Calculations on Ag6BiF12 (space group P-1) with r2SCAN yield an effective mass of electrons of 14.00 mₑ. Calculations on NNa3O9P3Ti (space group P1, #1) with r2SCAN+U yield an effective mass of electrons of 48.00 mₑ. With r2SCAN+rVV10, we obtain for C9H10Cl2N2 (space group P-1, #2) an effective mass of electrons of 15.00 mₑ. Calculations on BCd2FO3 (space group Pnma, #62) with r2SCAN yield an effective mass of electrons of 0.40 mₑ. With r2SCAN, we obtain for O7Rb4Si2Zn (space group P-1, #2) an effective mass of electrons of 0.53 mₑ. Calculations on the promethium oxide Pm2O3 (space group P-3m1, #164) with r2SCAN yield an effective mass of electrons of 0.81 mₑ. Calculations on the gadolinium vanadium oxide Gd3VO7 (space group C2221, #20) with r2SCAN yield an effective mass of electrons of 2.00 mₑ. With r2SCAN+rVV10, we obtain for CsGdBeTe3 (space group Cmcm) an effective mass of electrons of 0.79 mₑ. Calculations on the thallium gold iodide TlAuI6 (space group P-1, #2) with r2SCAN+rVV10 yield an effective mass of electrons of 0.52 mₑ. With r2SCAN+rVV10, we obtain for K2LiAgCl4 (space group Imma) an effective mass of electrons of 0.44 mₑ. With r2SCAN, we obtain for the radium cerium oxide Ra2CeO4 (space group Pbam, #55) an effective mass of electrons of 48.00 mₑ. Calculations on ordered W0.25Mo0.75Te0.5Se1.5 (space group P-6m2, #187) with r2SCAN+rVV10 yield an effective mass of electrons of 0.77 mₑ. Calculations on the europium thulium tantalum oxide Eu2TmTaO6 (space group C2/m, #12) with r2SCAN yield an effective mass of electrons of 0.61 mₑ. With r2SCAN, we obtain for the lanthanum titanium oxide La2TiO5 (space group Pnma, #62) an effective mass of electrons of 2.80 mₑ. With r2SCAN+U, we obtain for B2O4V (space group C2/c, #15) an effective mass of electrons of 5.00 mₑ. Calculations on the zinc cobalt fluoride ZnCoF6 (space group R-3, #148) with r2SCAN+U yield an effective mass of electrons of 30.00 mₑ.